Formula, Case, Functional, Remark, Selenium-77 isotropic hfcc [MHz], Anisotropic ⁷⁷Se hyperfine coupling constant b (A∥ = a + 2b) [MHz]
Si, "B–Se complex (B_Si–Se_Si), charge 0, spin 1/2, about Cs symmetry, nucleus: Se with 1 B at 2.38 Å and 3 Si at 2.51 to 2.54 Å, part of the defect, 2.53 Å from the atom with the most spin", HSE06, probably depends on the cell's size; the isotropic part lacks core polarization; in a test radical the isotropic part was over 25% off the all-electron value, 1587, 2.45